First-principles data

Within ωB97X-D3(BJ), gaseous Al(vinyl)⁻ (doublet, anion of: vinylaluminium) (remark: more diffuse functions might bind the anion more; the ion is at best metastable) is found to have an Al partial atomic charge (Hirshfeld) of -0.47 e, a net Hirshfeld charge of the vinyl fragment of -0.53 e, a Hirshfeld atomic spin population of aluminum of 0.77 and a Hirshfeld spin on the vinyl (C2H3) fragment of 0.23.
gaseous AlCl2(dmae) (name: dichloro(2-dimethylaminoethoxo)aluminium) was studied in ωB97X-D3(BJ), where its Al partial atomic charge (Hirshfeld) equals 0.44 e, its algebraically smallest Hirshfeld charge of an individual chlorine atom equals -0.25 e, its maximum Hirshfeld partial charge among the Cl atoms equals -0.24 e and its Hirshfeld charge on the 2-dimethylaminoethoxo ligand equals 0.06 e.
Within ωB97X-D3(BJ), gaseous Al(C5Me5)Me⁻ (singlet, rearranged, anion of: methyl(pentamethylcyclopentadienyl)aluminium) is found to have an Al partial atomic charge (Hirshfeld) of 0.03 e.
gaseous AlHI (name: hydridoiodoaluminium) was studied in ωB97X-D3(BJ), where its Al partial atomic charge (Hirshfeld) equals 0.31 e, its H partial atomic charge (Hirshfeld) equals -0.14 e, its I partial atomic charge (Hirshfeld) equals -0.17 e, its Hirshfeld atomic spin population of aluminum equals 0.76, its Hirshfeld atomic spin population of hydrogen equals 0.11 and its Hirshfeld atomic spin population of iodine equals 0.13.
gaseous AlF3(CO) (name: carbonyltrifluoroaluminium) was studied in ωB97X-D3(BJ), where its Al partial atomic charge (Hirshfeld) equals 0.65 e, its partial charge per F atom (Hirshfeld) equals -0.30 e and its sum of Hirshfeld atomic charges over the CO ligand equals 0.26 e.
Within ωB97X-D3(BJ), gaseous AlCl2⁺ (singlet, cation of: aluminium dichloride) is found to have an Al partial atomic charge (Hirshfeld) of 0.96 e and a partial charge per Cl atom (Hirshfeld) of 0.02 e.
Within ωB97X-D3(BJ), gaseous AlI3⁺ (doublet, cation of: aluminium triiodide) is found to have an Al partial atomic charge (Hirshfeld) of 0.46 e, an algebraically smallest Hirshfeld charge of an individual iodine atom of 0.08 e, a maximum Hirshfeld partial charge among the I atoms of 0.23 e, a Hirshfeld atomic spin population of aluminum of 0.01, a lowest integrated spin density on a single I atom (Hirshfeld partitioning) of 0.00 and a highest Hirshfeld spin population among the iodine atoms of 0.50.
gaseous AlBr3(SMe2)⁻ (doublet, in loosely held pieces, anion of: tribromo(dimethyl sulfide)aluminium) was studied in ωB97X-D3(BJ), where its Al partial atomic charge (Hirshfeld) equals 0.27 e, its algebraically smallest Hirshfeld charge of an individual bromine atom equals -0.31 e, its maximum Hirshfeld partial charge among the Br atoms equals -0.30 e, its Hirshfeld atomic spin population of aluminum equals 0.00 and its unpaired spin population on each bromine from Hirshfeld analysis equals 0.00.
gaseous AlMe(NMe3)⁺ (doublet, cation of: methyl(trimethylamine)aluminium) was studied in ωB97X-D3(BJ), where its Al partial atomic charge (Hirshfeld) equals 0.56 e, its sum of Hirshfeld atomic charges over the CH3 ligand equals -0.07 e, its Hirshfeld charge on the trimethylamine ligand equals 0.51 e, its Hirshfeld atomic spin population of aluminum equals 0.75, its spin population on the CH₃ ligand from Hirshfeld analysis equals 0.14 and its Hirshfeld spin population on the trimethylamine ligand equals 0.1.
gaseous AlH2Me⁻ (doublet, anion of: dihydrido(methyl)aluminium) was studied in ωB97X-D3(BJ), where its Al partial atomic charge (Hirshfeld) equals -0.14 e, its partial charge (Hirshfeld) per terminal H on the central Al equals -0.25 e, its sum of Hirshfeld atomic charges over the CH3 ligand equals -0.37 e, its Hirshfeld atomic spin population of aluminum equals 0.83, its Hirshfeld spin population ρ_spin of each single-atom H substituent on the central Al equals 0.04 and its spin population on the CH₃ ligand from Hirshfeld analysis equals 0.09.
gaseous AlCl2(dmp) (name: dichloro(3-dimethylaminopropyl)aluminium) was studied in ωB97X-D3(BJ), where its Al partial atomic charge (Hirshfeld) equals 0.40 e, its partial charge per Cl atom (Hirshfeld) equals -0.27 e and its Hirshfeld charge on the 3-dimethylaminopropyl ligand equals 0.13 e.
Within ωB97X-D3(BJ), gaseous AlCl3(AsH3) (name: (arsine)trichloroaluminium) is found to have an Al partial atomic charge (Hirshfeld) of 0.36 e, a partial charge per Cl atom (Hirshfeld) of -0.23 e and a Hirshfeld charge on the arsine ligand of 0.34 e.
Within ωB97X-D3(BJ), gaseous AlHBr2⁺ (doublet, cation of: dibromohydridoaluminium) is found to have an Al partial atomic charge (Hirshfeld) of 0.69 e, a H partial atomic charge (Hirshfeld) of -0.06 e, a partial charge per Br atom (Hirshfeld) of 0.18 e, a Hirshfeld atomic spin population of aluminum of 0.01, a Hirshfeld atomic spin population of hydrogen of 0.00 and an unpaired spin population on each bromine from Hirshfeld analysis of 0.50.
Within ωB97X-D3(BJ), gaseous AlH(iPr)⁻ (singlet, anion of: hydrido(isopropyl)aluminium) is found to have an Al partial atomic charge (Hirshfeld) of -0.28 e, a net Hirshfeld charge on the single-atom hydrogen ligand of the central aluminum of -0.26 e and a net charge on the isopropyl ligand from Hirshfeld population analysis of -0.46 e.
gaseous Al(allyl)2⁻ (singlet, anion of: bis(allyl)aluminium) was studied in ωB97X-D3(BJ), where its Al partial atomic charge (Hirshfeld) equals -0.09 e, its least positive Hirshfeld charge on one allyl ligand equals -0.47 e and its most positive Hirshfeld charge on one allyl ligand equals -0.44 e.
Within ωB97X-D3(BJ), gaseous AlCl(NCO)⁺ (singlet, cation of: chloro(isocyanato)aluminium) is found to have an Al partial atomic charge (Hirshfeld) of 1.05 e, a Cl partial atomic charge (Hirshfeld) of 0.01 e and a Hirshfeld charge on the isocyanato ligand of -0.06 e.
gaseous AlMe2(NH2)⁺ (doublet, cation of: amidodimethylaluminium) was studied in ωB97X-D3(BJ), where its Al partial atomic charge (Hirshfeld) equals 0.74 e, its charge per CH3 ligand (Hirshfeld) equals -0.06 e, its stockholder (Hirshfeld) charge on the amido ligand equals 0.37 e, its Hirshfeld atomic spin population of aluminum equals 0.03, its Hirshfeld spin population of each methyl group bound to the central atom equals 0.05 and its net spin population on the amido moiety in the Hirshfeld scheme equals 0.88.
Within ωB97X-D3(BJ), gaseous AlCl3(C2H4)⁻ (doublet, anion of: trichloro(ethylene)aluminium) is found to have an Al partial atomic charge (Hirshfeld) of 0.36 e, a partial charge per Cl atom (Hirshfeld) of -0.34 e, a Hirshfeld fragment charge q(C2H4) of -0.35 e, a Hirshfeld atomic spin population of aluminum of 0.07, an unpaired spin population on each chlorine from Hirshfeld analysis of 0.01 and a Hirshfeld spin population on the ethylene ligand of 0.91.
Within ωB97X-D3(BJ), gaseous AlBr3(C2H4)⁻ (doublet, anion of: tribromo(ethylene)aluminium) is found to have an Al partial atomic charge (Hirshfeld) of 0.31 e, a partial charge per Br atom (Hirshfeld) of -0.33 e, a Hirshfeld fragment charge q(C2H4) of -0.35 e, a Hirshfeld atomic spin population of aluminum of 0.07, an unpaired spin population on each bromine from Hirshfeld analysis of 0.02 and a Hirshfeld spin population on the ethylene ligand of 0.90.
gaseous AlMe2(OMe)⁻ (doublet, anion of: methoxodimethylaluminium) was studied in ωB97X-D3(BJ) (remark: the ion is at best metastable), where its Al partial atomic charge (Hirshfeld) equals 0.11 e, its charge per CH3 ligand (Hirshfeld) equals -0.34 e, its Hirshfeld charge on the methoxy ligand equals -0.42 e, its Hirshfeld atomic spin population of aluminum equals 0.75, its Hirshfeld spin population of each methyl group bound to the central atom equals 0.09 and its OCH3 group spin population (Hirshfeld) equals 0.07.
Within ωB97X-D3(BJ), gaseous AlBr3(NCMe)⁻ (doublet, anion of: (acetonitrile)tribromoaluminium) is found to have an Al partial atomic charge (Hirshfeld) of 0.35 e, a partial charge per Br atom (Hirshfeld) of -0.32 e, a Hirshfeld charge on the acetonitrile ligand of -0.40 e, a Hirshfeld atomic spin population of aluminum of 0.05, an unpaired spin population on each bromine from Hirshfeld analysis of 0.00 and a Hirshfeld spin population on the acetonitrile ligand of 0.94.
gaseous AlCl3(C2H4)⁺ (doublet, in loosely held pieces, cation of: trichloro(ethylene)aluminium) was studied in ωB97X-D3(BJ) (remark: DFT may falsely share the charge between the ion's pieces), where its Al partial atomic charge (Hirshfeld) equals 0.61 e, its algebraically smallest Hirshfeld charge of an individual chlorine atom equals -0.12 e, its maximum Hirshfeld partial charge among the Cl atoms equals 0.03 e, its Hirshfeld atomic spin population of aluminum equals 0.01, its lowest integrated spin density on a single Cl atom (Hirshfeld partitioning) equals 0.00 and its highest Hirshfeld spin population among the chlorine atoms equals 0.24.
Within ωB97X-D3(BJ), gaseous AlCl2(NH3)⁺ (singlet, cation of: amminedichloroaluminium) is found to have an Al partial atomic charge (Hirshfeld) of 0.70 e, a partial charge per Cl atom (Hirshfeld) of -0.09 e and a net charge on the ammine ligand from Hirshfeld population analysis of 0.47 e.
Within ωB97X-D3(BJ), gaseous AlMe(OAc)⁻ (singlet, anion of: (acetato)(methyl)aluminium) is found to have an Al partial atomic charge (Hirshfeld) of -0.16 e, a sum of Hirshfeld atomic charges over the CH3 ligand of -0.39 e and a Hirshfeld charge on the acetato ligand of -0.45 e.
Within ωB97X-D3(BJ), gaseous Al(iPr)2⁻ (singlet, anion of: diisopropylaluminium) is found to have an Al partial atomic charge (Hirshfeld) of -0.13 e and a Hirshfeld charge on each isopropyl ligand of -0.43 e.
gaseous Al(OAc)2⁺ (singlet, cation of: bis(acetato)aluminium) was studied in ωB97X-D3(BJ), where its Al partial atomic charge (Hirshfeld) equals 0.84 e and its Hirshfeld charge on each acetato ligand equals 0.08 e.
Within ωB97X-D3(BJ), gaseous AlCpH2⁺ (doublet, cation of: (cyclopentadienyl)dihydridoaluminium) is found to have an Al partial atomic charge (Hirshfeld) of 0.54 e, a Cp ligand charge (Hirshfeld) of 0.63 e, a partial charge (Hirshfeld) per terminal H on the central Al of -0.09 e, a Hirshfeld atomic spin population of aluminum of 0.05, a Cp spin population (Hirshfeld) of 0.77 and a Hirshfeld spin population ρ_spin of each single-atom H substituent on the central Al of 0.09.
gaseous AlH(SH)⁻ (singlet, anion of: hydrido(sulfanyl)aluminium) was studied in ωB97X-D3(BJ), where its Al partial atomic charge (Hirshfeld) equals -0.31 e, its net Hirshfeld charge on the single-atom hydrogen ligand of the central aluminum equals -0.27 e and its total Hirshfeld charge of the mercapto group equals -0.42 e.
gaseous Al(tBu)3⁺ (doublet, cation of: tris(tert-butyl)aluminium) was studied in ωB97X-D3(BJ), where its Al partial atomic charge (Hirshfeld) equals 0.59 e, its least positive Hirshfeld charge on one tert-butyl ligand equals 0.00 e, its most positive Hirshfeld charge on one tert-butyl ligand equals 0.40 e, its Hirshfeld atomic spin population of aluminum equals 0.11, its lowest Hirshfeld spin population on one tert-butyl ligand equals 0.03 and its highest Hirshfeld spin population on one tert-butyl ligand equals 0.76.
Within ωB97X-D3(BJ), gaseous Al(OAc) (name: (acetato)aluminium) is found to have an Al partial atomic charge (Hirshfeld) of 0.24 e and a Hirshfeld charge on the acetato ligand of -0.24 e.
gaseous AlMe2Br⁺ (doublet, cation of: bromodimethylaluminium) was studied in ωB97X-D3(BJ), where its Al partial atomic charge (Hirshfeld) equals 0.69 e, its least positive q_Hirshfeld on one Me ligand equals 0.03 e, its most positive sum of stockholder (Hirshfeld) atomic charges over one methyl ligand equals 0.30 e, its Br partial atomic charge (Hirshfeld) equals -0.01 e, its Hirshfeld atomic spin population of aluminum equals 0.12 and its minimum Hirshfeld spin population on a single methyl ligand equals 0.13.
Within ωB97X-D3(BJ), gaseous AlH3(thf) (name: trihydrido(tetrahydrofuran)aluminium) is found to have an Al partial atomic charge (Hirshfeld) of 0.27 e, a partial charge (Hirshfeld) per terminal H on the central Al of -0.19 e and a Hirshfeld charge on the tetrahydrofuran ligand of 0.32 e.